Computed values

gaseous As(CF3) (name: (trifluoromethyl)arsenic) was studied in ωB97M-V//ωB97X-D3(BJ) (remark: the singlet is spin-contaminated, so the true gap is probably about twice this), where its electronic energy of the singlet state with respect to the triplet state equals 0.34 eV. Within B2GP-PLYP-D3(BJ)//ωB97X-D3(BJ), gaseous InS⁺ (triplet, cation of: indium monosulfide) (remark: the singlet is spin-contaminated, so the true gap is probably about twice this) is found to have an electronic energy of the singlet state with respect to the triplet state of 0.54 eV. gaseous NbFCl⁻ (triplet, anion of: chlorofluoroniobium) was studied in r2SCAN-D4//ωB97X-D3(BJ) (remark: the singlet is spin-contaminated, so the true gap is probably about twice this; a ground state's spin is unsure), where its electronic energy of the singlet state with respect to the triplet state equals -0.01 eV. Within ωB97M-V//ωB97X-D3(BJ), gaseous TiHCl (name: chlorohydridotitanium) (remark: the singlet is spin-contaminated, so the true gap is probably about twice this) is found to have an electronic energy of the singlet state with respect to the triplet state of 0.36 eV.